Computed values

Crystal	System	Method	Remark	Result
amorphous In-Ga-Zn oxide (In:Ga:Zn = 1:3:6)	Zn atom (bonded to 4 O at 1.92 to 2.05 Å), defect-free, quenched sample 2	LAK on r²SCAN geometries	such values missed their lab check; a learned potential made the glass	electric quadrupole interaction constant C_Q(⁶⁷Zn) 17.3 MHz
amorphous In-Ga-Zn-O (In:Ga:Zn = 1:2:1)	Zn atom (bonded to 4 O; 3.77 Å from the defect) at interstitial H (charge +1; as a hydroxyl; nearest metals Ga at 2.5 Å, Ga at 2.5 Å, In at 2.6 Å, Ga at 2.9 Å and Ga at 3.3 Å)	r²SCAN	such values missed their lab check; a learned potential made the glass	electric quadrupole interaction constant C_Q(⁶⁷Zn) -18.4 MHz; asymmetry parameter of the nuclear quadrupole interaction 0.85
In-Zn-O in the amorphous phase (In:Zn at. ratio 1:2)	Zn atom (bonded to 4 O; 2.94 Å from the defect) at an O vacancy holding one H (charge +1; as H on metal; the missing O was bonded to 2 In and 2 Zn; nearest metals Zn at 1.9 Å, In at 2.1 Å, In at 2.3 Å, Zn at 2.9 Å and Zn at 3.5 Å)	r²SCAN	such values missed their lab check; a learned potential made the glass; the sign means little, as η is near 1	electric quadrupole interaction constant C_Q(⁶⁷Zn) -27.3 MHz; asymmetry parameter of the nuclear quadrupole interaction 0.96
amorphous InGaZnO4 of low density (5.53 g/cm³)	Zn atom (bonded to 4 O; 4.00 Å from the defect) at an O vacancy (charge 0; the missing O was bonded to 1 In, 1 Ga and 1 Zn; nearest metals Zn at 1.4 Å, Ga at 1.7 Å, In at 1.9 Å, Zn at 2.8 Å and Zn at 3.4 Å)	HSE06 on r²SCAN geometries	such values missed their lab check; a learned potential made the glass	electric quadrupole interaction constant C_Q(⁶⁷Zn) 23.7 MHz
amorphous In-Ga-Zn-O (In:Ga:Zn = 5:1:6)	Zn atom (bonded to 4 O; 3.82 Å from the defect) at an O vacancy holding two H (charge +2; as one H on metal and a hydroxyl; the missing O was bonded to 3 In; nearest metals In at 2.0 Å, In at 2.3 Å, In at 2.6 Å, In at 2.9 Å and In at 3.3 Å)	HSE06 on r²SCAN geometries	such values missed their lab check; a learned potential made the glass	electric quadrupole interaction constant C_Q(⁶⁷Zn) 17.2 MHz
amorphous In-Ga-Zn-O (In:Ga:Zn = 1:1:2)	Zn atom (bonded to 4 O at 1.90 to 2.22 Å), no defects, quench #1	LAK on r²SCAN geometries	such values missed their lab check; a learned potential made the glass; the sign means little, as η is near 1	electric quadrupole interaction constant C_Q(⁶⁷Zn) 29.6 MHz
Ga-Zn-O in the amorphous phase (Ga:Zn at. ratio 1:2)	Zn atom (bonded to 4 O; 3.57 Å from the defect) at interstitial H (charge -1; as H on metal; nearest metals Zn at 1.6 Å, Zn at 1.7 Å, Zn at 2.9 Å, Ga at 3.0 Å and Zn at 3.2 Å)	LAK on r²SCAN geometries	such values missed their lab check; a learned potential made the glass; usually not the lowest form at this charge	electric quadrupole interaction constant C_Q(⁶⁷Zn) 27.7 MHz
amorphous In-Ga-Zn-O (In:Ga:Zn = 2:1:3)	Zn atom (bonded to 4 O; 2.92 Å from the defect) at an O vacancy holding two H (charge +2; as one H on metal and a hydroxyl; the missing O was bonded to 1 In and 3 Zn; nearest metals Zn at 1.7 Å, Zn at 2.2 Å, Zn at 2.2 Å, In at 2.5 Å and Zn at 3.0 Å)	r²SCAN	such values missed their lab check; a learned potential made the glass	electric quadrupole interaction constant C_Q(⁶⁷Zn) -17.7 MHz; asymmetry parameter of the nuclear quadrupole interaction 0.38
amorphous In-Ga-Zn-O (In:Ga:Zn = 5:1:3)	Zn atom (bonded to 4 O at 1.92 to 2.04 Å), no defects, quench #2	LAK on r²SCAN geometries	such values missed their lab check; a learned potential made the glass	electric quadrupole interaction constant C_Q(⁶⁷Zn) -17.0 MHz
amorphous In-Ga-Zn-O (In:Ga:Zn = 10:1:1)	Zn atom (bonded to 4 O; 3.22 Å from the defect) at an O vacancy (charge 0; the missing O was bonded to 3 In; nearest metals In at 2.0 Å, In at 2.1 Å, In at 2.3 Å, In at 2.9 Å and Zn at 3.2 Å)	HSE06 on r²SCAN geometries	such values missed their lab check; a learned potential made the glass; it may ionize in a larger cell; the sign means little, as η is near 1	electric quadrupole interaction constant C_Q(⁶⁷Zn) 17.4 MHz
amorphous In-Ga-Zn-O (In:Ga:Zn = 2:2:1)	Zn atom (bonded to 4 O at 1.99 to 2.05 Å), no defects, quench #7	HSE06 on r²SCAN geometries	such values missed their lab check; a learned potential made the glass	electric quadrupole interaction constant C_Q(⁶⁷Zn) 13.1 MHz
amorphous In-Ga-Zn-O (In:Ga:Zn = 2:1:2)	Zn atom (bonded to 4 O; 3.68 Å from the defect) at an O vacancy holding two H (charge 0; as two H on metals; the missing O was bonded to 3 In and 1 Ga; nearest metals Ga at 1.9 Å, In at 2.3 Å, In at 2.6 Å, In at 2.6 Å and Ga at 3.3 Å)	LAK on r²SCAN geometries	such values missed their lab check; a learned potential made the glass	electric quadrupole interaction constant C_Q(⁶⁷Zn) 16.3 MHz
Ga-Zn-O in the amorphous phase (Ga:Zn at. ratio 1:5)	Zn atom (bonded to 4 O; to 3 O without the defect; 2.67 Å from the defect) at an O vacancy (charge +2; the missing O was bonded to 1 Ga and 2 Zn; nearest metals Zn at 2.3 Å, Zn at 2.6 Å, Zn at 2.7 Å, Zn at 2.7 Å and Ga at 3.1 Å)	LAK on r²SCAN geometries	such values missed their lab check; a learned potential made the glass; includes a lasting rearrangement of the glass	electric quadrupole interaction constant C_Q(⁶⁷Zn) 25.7 MHz
amorphous In-Ga-Zn-O (In:Ga:Zn = 1:4:1)	Zn atom (bonded to 4 O at 1.88 to 1.96 Å), no defects, quench #1	r²SCAN with semicore states	such values missed their lab check; a learned potential made the glass	electric quadrupole interaction constant C_Q(⁶⁷Zn) 14.0 MHz
amorphous In-Zn oxide (In:Zn = 1:3)	Zn atom (bonded to 4 O; 3.82 Å from the defect) at interstitial H (charge +1; as a hydroxyl; nearest metals Zn at 2.4 Å, Zn at 2.4 Å, Zn at 2.4 Å, In at 2.5 Å and In at 2.7 Å)	r²SCAN	such values missed their lab check; a learned potential made the glass; the sign means little, as η is near 1	electric quadrupole interaction constant C_Q(⁶⁷Zn) 16.2 MHz; asymmetry parameter of the nuclear quadrupole interaction 0.92
amorphous In-Ga-Zn oxide (In:Ga:Zn = 4:2:3)	Zn atom (bonded to 5 O; 3.08 Å from the defect) at an O vacancy holding one H (charge +1; as H on metal; the missing O was bonded to 3 In and 1 Zn; nearest metals In at 2.1 Å, In at 2.3 Å, Zn at 2.4 Å, In at 2.7 Å and Zn at 3.1 Å)	LAK on r²SCAN geometries	such values missed their lab check; a learned potential made the glass; the sign means little, as η is near 1	electric quadrupole interaction constant C_Q(⁶⁷Zn) -12.3 MHz